{"compound": "aminated monoclinic HfO2(001), with 3.8 bridging NH2 and 3.8 bridging OH per nm²", "system": "reaction Ru(tmm)(CO)3 → Ru(tmm)(CO)2* + CO (Ru(tmm)(CO)3 = tricarbonyl(trimethylenemethane)ruthenium), 1.06 nm² cell", "method": "optB88-vdW//r²SCAN+rVV10", "remark": "not checked against measurements; the slab has a lower form", "reaction energy from the separated reactants to the adsorbed products [eV]": 0.44, "energy of the separated products relative to the separated reactants [eV]": 0.79, "ΔE_rxn (separated reactants → separated products, surface annealed) [eV]": 0.68, "byproduct desorption energy, E_des [eV]": 0.34}